Computed values

Crystal	Space group	Method	Calculated Eg^dir [eV]
TiMnS₄	C2/m, monoclinic	r²SCAN+rVV10	0.26